Simulation summary

crystal	system	theory	remark	result	experiment
GdSi$_2$/Si(110) stack, with Al segregated at the interface	-	r2SCAN with HSE06 band edges	this method failed its lab check; 4f levels left out	electron barrier height 0.59 eV; hole barrier height 0.52 eV	-
Ta$_4$AlC$_3$(0001)/La$_2$SiO$_5$(010) stack	-	r2SCAN+rVV10 with HSE06 band edges	this method failed a lab check: a barrier's change between two metals on one substrate	electron barrier height 2.24 eV; hole barrier height 4.00 eV	-
anatase-structured TiO$_2$(001)/Cu$_3$Au(111) interface	-	r2SCAN+rVV10 with HSE06 band edges	-	electron barrier height 0.15 eV	-
Zr$_2$InN(0001)/MgS(100) stack	-	r2SCAN+rVV10 with HSE06 band edges	this method failed a lab check: a barrier's change between two metals on one substrate	electron barrier height 0.07 eV; hole barrier height 3.77 eV	-
MgAg(111)/NaYS$_2$(0001) stack	-	r2SCAN+rVV10 with HSE06 band edges	this method failed a lab check: a barrier's change between two metals on one substrate	electron barrier height 0.65 eV; hole barrier height 2.53 eV	-
SrNb$_4$O$_6$(001)/PdSe(001) stack	-	r2SCAN+rVV10 with HSE06 band edges	this method failed a lab check: a barrier's change between two metals on one substrate	electron barrier height 0.20 eV; hole barrier height 0.71 eV	-
4H-SiC/a-La$_{0.7}$Si$_{0.3}$O$_{1.65}$ interface	-	r2SCAN with hybrid band edges	a learned potential made the glass; this method failed a lab check: barrier for electrons	CBO (La$_{0.7}$Si$_{0.3}$O$_{1.65}$ relative to 4H-SiC) 1.494 eV	-
Zr$_2$InN(0001)/rhombohedral Ga$_2$O$_3$(0001) stack	-	r2SCAN+rVV10 with HSE06 band edges	this method failed a lab check: a barrier's change between two metals on one substrate	electron barrier height 0.55 eV; hole barrier height 4.08 eV	-
NiZn/β-Ga$_2$O$_3$(001) stack	-	r2SCAN with HSE06 band edges	this method failed its lab check	electron barrier height 1.14 eV; hole barrier height 3.05 eV	-
Ti2AlC on c-BN(001)	-	r2SCAN with HSE06 band edges	this method failed its lab check	electron barrier height 2.52 eV; hole barrier height 3.26 eV	-
GaAs/a-BeO interface	-	r2SCAN with hybrid band edges	a learned potential made the glass; this method failed its lab check	CBO (BeO relative to GaAs) 3.435 eV; VBO (GaAs relative to BeO) 3.668 eV	-
TaSi$_2$(0001)/ZnSnF$_6$(01$\bar{1}$2) stack	-	r2SCAN+rVV10 with HSE06 band edges	this method failed a lab check: a barrier's change between two metals on one substrate	electron barrier height 0.50 eV; hole barrier height 5.83 eV	-
ZrGa2 on α-Ga2O3(0001)	-	r2SCAN with HSE06 band edges	this method failed its lab check	electron barrier height 0.25 eV; hole barrier height 4.37 eV	-
NiAs$_2$/ZnO(10$\bar{1}$0) stack	-	r2SCAN with HSE06 band edges	this method failed its lab check	electron barrier height 0.53 eV; hole barrier height 1.97 eV	-
As in place of Si at the interface of Er3Si5(11-21) on Si(001)	1.69×10¹⁴ per cm²	HSE06 hybrid DFT	a lone dopant may differ; an idealized interface; the same calculation in r2SCAN failed its lab check	Φ$_{Bn}$ 0.71 eV; Φ$_{Bp}$ 0.44 eV	-
P63/mmc Ti2AlC(0001) on P3221 SiO2(10-10)	-	r2SCAN+rVV10 with HSE06 band edges	this method failed a lab check: a barrier's change between two metals on one substrate	electron barrier height 2.41 eV; hole barrier height 5.45 eV	-
LiCl(110)/Ce(001) interface	-	r2SCAN+rVV10 with HSE06 band edges	-	electron barrier height 2.27 eV	-
NiSi$_2$/InAlP$_2$(001) stack	-	r2SCAN with HSE06 band edges	this method failed a lab check: a barrier's change between two contacts on one III–V crystal; this method failed a lab check: a barrier's change between two nitrides or other such compounds on Si or Ge	electron barrier height 1.18 eV; hole barrier height 1.05 eV	-
As in place of Si at the interface of WSi2(110) on Si(001)	1.12×10¹⁴ per cm²	r2SCAN meta-GGA	a nearly equal site gives another shift; an idealized interface; this method failed its lab check	Φ$_{Bn}$ 0.38 eV; Φ$_{Bp}$ 0.40 eV	-
Ni$_4$B$_3$/In$_2$AsP(110) stack	-	r2SCAN with HSE06 band edges	this method failed its lab check	electron barrier height -0.12 eV; hole barrier height 0.87 eV	-
Fm-3m Cu(100) on I41/a BaWO4(001)	-	r2SCAN+rVV10 with HSE06 band edges	this method failed a lab check: a barrier's change between two metals on one substrate	electron barrier height 1.55 eV; hole barrier height 4.66 eV	-
corundum-structured Ga$_2$O$_3$(11$\bar{2}$0)/TiN(001) interface	-	r2SCAN+rVV10 with HSE06 band edges	-	electron barrier height 0.21 eV	TiN on Ga2O3 (β): Schottky barrier for electrons = 0.98 eV (3e+17 carriers per cm³, n-type, TiN by ALD at 350 C, ideality factor 1.09, I-V)
CuTe on AlGaN2(10-10)	-	r2SCAN with HSE06 band edges	this method failed its lab check	electron barrier height 2.18 eV; hole barrier height 2.01 eV	-
Cu$_2$Sb/GaAs(100) stack	-	r2SCAN with HSE06 band edges	this method failed its lab check	electron barrier height 0.75 eV; hole barrier height 0.48 eV	-
PdIn/AlGaAs$_2$(001) stack	-	r2SCAN with HSE06 band edges	this method failed a lab check: a barrier's change between two contacts on one III–V crystal; this method failed a lab check: a barrier's change between two nitrides or other such compounds on Si or Ge	electron barrier height 0.97 eV; hole barrier height 0.77 eV	-
GaN/a-Ge$_{0.7}$Sm$_{0.3}$O$_{1.85}$ interface	-	r2SCAN with hybrid band edges	a learned potential made the glass; this method failed a lab check: barrier for electrons; 4f levels left out	CBO (Ge$_{0.7}$Sm$_{0.3}$O$_{1.85}$ relative to GaN) 1.355 eV	-
PtSe$_2$(0001)/LiNbO$_2$(0001) stack	-	r2SCAN+rVV10 with HSE06 band edges	this method failed a lab check: a barrier's change between two metals on one substrate	electron barrier height 2.19 eV; hole barrier height 0.17 eV	-
P63/mmc V2AlC(0001) on P63/mmc WS2(0001)	-	r2SCAN+rVV10 with HSE06 band edges	this method failed a lab check: a barrier's change between two metals on one substrate	electron barrier height 0.64 eV; hole barrier height 0.87 eV	-
Pbcn W2C(101) on P63/mmc MnTe(0001)	-	r2SCAN+rVV10 with HSE06 band edges	this method failed a lab check: a barrier's change between two metals on one substrate	electron barrier height 0.95 eV; hole barrier height 0.12 eV	-
IrGa/ZnO(000$\bar{1}$) stack	-	r2SCAN with HSE06 band edges	this method failed its lab check	electron barrier height 0.02 eV; hole barrier height 2.48 eV	-
TaSi$_2$(10$\bar{1}$0)/CaZrO$_3$(001) stack	-	r2SCAN+rVV10 with HSE06 band edges	this method failed a lab check: a barrier's change between two metals on one substrate	electron barrier height 1.33 eV; hole barrier height 4.31 eV	-
WB$_2$/Si(111) stack	-	r2SCAN with HSE06 band edges	this method failed its lab check	electron barrier height 0.62 eV; hole barrier height 0.50 eV	-